alpha-As2Se3, Br atom occupying a Se lattice site (Br(Se)), 4e site, 2 × As at avg. 2.43 Å, all Δμ = 0 vs. the pure elements; HSE06 (remark: not checked against measurements); formation energy with Fermi level in mid gap: 0.51 eV; most stable charge with Fermi level in mid gap: 1 e; formation energy with Fermi level at valence band top (charge +1): -0.52 eV; formation energy with Fermi level at valence band top (charge 0): 0.58 eV; formation energy with Fermi level at valence band top (charge -1): 1.95 eV
Si2ON2 (Cmc21), Mg on Si's site, with the pure elements as reservoirs; r2SCAN with HSE06 band edges (remark: an unsure finite-size correction; not checked against measurements); formation energy with Fermi level in mid gap: 2.51 eV; most stable charge with Fermi level in mid gap: -2 e